Crystal; Case; Functional; Remark; Cu 2p binding-energy shift from gaseous CuCl, with the solid referenced to the VBM of amorphous InGaZnO4 and the gas to the vacuum level [eV]
model 2 of an amorphous SiO2 film on amorphous InGaZnO4; "added Cu atom (bonded to 2 O at 1.82 to 1.87 Å and 1 H at 2.04 Å; 4.7 Å into the amorphous InGaZnO4 from the interface) at Cu on Ga's site with added H (charge -1; 3.7 Å into the amorphous InGaZnO4 from the interface) in a stack"; r²SCAN ΔSCF on HSE06 geometries; "atoms' shifts narrowly missed their lab check; one small model of the interface; includes a wider rearrangement of the stack; a lower structure may be missing"; -9.28